Task: estimate the r²SCAN with HSE06's shift result for amorphous In67Ga26Hf7 oxide (remark: a learned potential made the glass).
Answer: n (λ = 633 nm) 2.062

Q: What does r²SCAN+rVV10 give for amorphous P₅Te₆₆Se₂₉ (at.%) (remark: a learned potential made the glass)?
A: The dens. is 5.249 g/cc, the modulus of elasticity is 15.8 GPa, the mean coordination number (MCN) is 2.22, the average bond length is 2.666 Å and the formation energy per atom (E_form) is 0.106 eV/atom.

Task: estimate the r²SCAN with HSE06's shift result for amorphous Hf₀.₅Ba₀.₂₄Si₀.₁₈La₀.₀₈O₀.₈₂₄N₀.₅₉₇ (remark: a learned potential made the glass).
Answer: calculated Tauc gap 3.41 eV and n (λ = 633 nm) 2.156

Task: estimate the r²SCAN+rVV10 result for amorphous (HfO₂)₀.₈₃(Sc₂O₃)₀.₁₇ (remark: a learned potential made the glass).
Answer: dens. 8.199 g/cc, modulus of elasticity 151 GPa, average coordination number of the cations 6.41, average bond length 2.118 Å and formation energy per atom (E_form) -3.76 eV/atom

Q: What does DFT-r2SCAN give for amorphous Ta₆₈W₆B₂₆ (at.%) (remark: a learned potential made the glass)?
A: The dens. is 15.05 g/cc, the mean coordination number (MCN) is 11.8, the average bond length is 2.775 Å and the formation energy per atom (E_form) is -0.126 eV/atom.

Task: estimate the DFT-r2SCAN result for amorphous Fe67Nb20Co13 (remark: a learned potential made the glass).
Answer: dens. 8.121 g/cc, mean coordination number (MCN) 12.7, average bond length 2.660 Å and formation energy per atom (E_form) 0.110 eV/atom

Q: What does DFT-r2SCAN give for amorphous Si₀.₇₃B₀.₂₇O₀.₈₉₄N₀.₆₄₇ (remark: a learned potential made the glass)?
A: The static relative permittivity εr is 5.22.

Task: estimate the DFT-r2SCAN result for amorphous Al–La–Si–O–N (32.1 at.% Al, 6.3 at.% La, 3.8 at.% Si, 42.7 at.% O and 15 at.% N) (remark: a learned potential made the glass).
Answer: static relative permittivity εr 11.4